Simulation summary

We ran RPBE on a rhenium-on-ruthenium substitution in RuAl (Pm-3m) (remark: not checked against measurements; it's magnetic in only some functionals) and found that its formation energy relative to that of Re's most stable site (extreme Ru-rich limit, where a native defect costs no energy) is 2.35 eV, its formation energy relative to that of Re's most stable site (extreme Al-rich limit, where a native defect costs no energy) is 0.27 eV and its formation energy relative to that of Re's most stable site (chemical potentials midway between their two extremes) is 1.31 eV.